Computed values

Formula	Symmetry	Functional	Remark	Energy of mixing from Cs4Ca2Cl4IBr3 and Cs4Ba2Cl4IBr3 in the Amm2 structure [meV/atom]
Cs<sub>4</sub>BaCaCl<sub>4</sub>IBr<sub>3</sub>	No. 38	DFT-HSE06	doubtful: the cell and its end members may not have kept one structure	-3.021